DFT results

compound & space group & case & method & remark & result \\
\hline
hcp magnesium & No. 194 & - & RPBE & not checked against measurements & squared Drude plasma energy (along a) 55.1 eV²; squared Drude plasma energy (along c) 64.6 eV² \\
aluminum diboride (AlB2) & No. 191 & - & GGA-PBEsol & not checked against measurements & squared Drude plasma energy (along a) 70.4 eV²; squared Drude plasma energy (along c) 106 eV² \\
CsCl-type LiAg & Pm-3m & - & RPBE & not checked against measurements & squared Drude plasma energy 51.0 eV² \\
CuAl2-type In2Ag & - & - & r²SCAN+SOC & not checked against measurements & squared Drude plasma energy (along a) 66.7 eV²; squared Drude plasma energy (along c) 63.2 eV² \\
CrB-type vanadium monoboride & - & - & GGA-PBEsol & not checked against measurements & squared Drude plasma energy (along a) 12.7 eV²; squared Drude plasma energy (along b) 20.5 eV²; squared Drude plasma energy (along c) 19.8 eV² \\
B2 RuGa & Pm-3m & - & RPBE & not checked against measurements & squared Drude plasma energy 51.9 eV² \\
CrB-type yttrium monosilicide & - & - & r²SCAN+SOC & not checked against measurements & squared Drude plasma energy (along a) 4.18 eV²; squared Drude plasma energy (along b) 8.02 eV²; squared Drude plasma energy (along c) 30.8 eV² \\
rock-salt tantalum carbide & - & - & RPBE & not checked against measurements & squared Drude plasma energy 65.8 eV² \\
Rh3W & No. 194 & - & r²SCAN & not checked against measurements & squared Drude plasma energy (along a) 18.9 eV²; squared Drude plasma energy (along c) 23.6 eV² \\
Al3Zr4 & No. 191 & - & r²SCAN+SOC & not checked against measurements & squared Drude plasma energy (along a) 10.9 eV²; squared Drude plasma energy (along c) 24.7 eV² \\
AuCu3-type Sn3Y & No. 221 & - & RPBE & not checked against measurements & squared Drude plasma energy 51.4 eV² \\
MoAl5 & No. 167 & - & GGA-PBEsol & not checked against measurements & squared Drude plasma energy (along a) 14.4 eV²; squared Drude plasma energy (along c) 16.7 eV² \\
B2 RhMg & - & - & RPBE & not checked against measurements & squared Drude plasma energy 44.0 eV² \\
NiAs-type SnIr & No. 194 & - & r²SCAN & not checked against measurements & squared Drude plasma energy (along a) 48.6 eV²; squared Drude plasma energy (along c) 27.6 eV² \\
rock-salt yttrium monosulfide & No. 225 & - & r²SCAN & not checked against measurements & squared Drude plasma energy 47.5 eV² \\
CrB-type tantalum monoboride & - & - & GGA-PBEsol & not checked against measurements & squared Drude plasma energy (along a) 19.7 eV²; squared Drude plasma energy (along b) 29.3 eV²; squared Drude plasma energy (along c) 29.8 eV² \\
V3B4 & No. 71 & - & r²SCAN & not checked against measurements & squared Drude plasma energy (along a) 27.9 eV²; squared Drude plasma energy (along b) 22.7 eV²; squared Drude plasma energy (along c) 23.7 eV² \\
C40 tantalum disilicide & No. 180 & - & r²SCAN+SOC & not checked against measurements & squared Drude plasma energy (along a) 10.9 eV²; squared Drude plasma energy (along c) 17.3 eV² \\
AlB2-type TaB2 & P6/mmm & - & RPBE & not checked against measurements & squared Drude plasma energy (along a) 78.0 eV²; squared Drude plasma energy (along c) 83.2 eV² \\
Ta2Be & I4/mcm & - & r²SCAN & not checked against measurements & squared Drude plasma energy (along a) 16.3 eV²; squared Drude plasma energy (along c) 23.9 eV² \\
W2CoB2 & Immm & - & RPBE & not checked against measurements & squared Drude plasma energy (along a) 16.8 eV²; squared Drude plasma energy (along b) 23.3 eV²; squared Drude plasma energy (along c) 12.8 eV² \\
CuMg2 & No. 70 & a shortest, b intermediate, c longest & r²SCAN & not checked against measurements & squared Drude plasma energy (along a) 39.6 eV²; squared Drude plasma energy (along b) 31.8 eV²; squared Drude plasma energy (along c) 27.2 eV² \\
Ir2YSi2 & No. 139 & - & RPBE & not checked against measurements & squared Drude plasma energy (along a) 13.7 eV²; squared Drude plasma energy (along c) 27.9 eV² \\
tetragonal yttrium dicarbide & - & - & r²SCAN & not checked against measurements & squared Drude plasma energy (along a) 41.0 eV²; squared Drude plasma energy (along c) 63.9 eV² \\
CsCl-type PdLu & No. 221 & - & RPBE & not checked against measurements & squared Drude plasma energy 45.4 eV² \\
C40 VSi2 & P6222 & - & RPBE & not checked against measurements & squared Drude plasma energy (along a) 5.65 eV²; squared Drude plasma energy (along c) 10.9 eV² \\
Heusler AlNbRu2 & - & - & r²SCAN+SOC & not checked against measurements; it has a gap in HSE06, so may be no metal & squared Drude plasma energy 0.740 eV² \\
Li2PdAl & F-43m & - & r²SCAN & not checked against measurements & squared Drude plasma energy 58.0 eV² \\
Ni2CaGe2 & No. 139 & - & RPBE & not checked against measurements & squared Drude plasma energy (along a) 25.9 eV²; squared Drude plasma energy (along c) 26.0 eV² \\
L21 SnNi2Mg & - & - & r²SCAN+SOC & not checked against measurements & squared Drude plasma energy 42.1 eV² \\
AlAgLi2 & No. 216 & - & r²SCAN & not checked against measurements & squared Drude plasma energy 60.8 eV² \\
B2 AlSc & No. 221 & - & RPBE & not checked against measurements & squared Drude plasma energy 12.5 eV² \\